1. orthorhombic Mg₂WO₅ (space group Cmcm, No. 63): r2SCAN+D3(BJ)-ATM computed largest eigenvalue gap in the neighborhood of the Fermi level 2.845 eV, computed gap between the highest occupied and lowest unoccupied levels 2.845 eV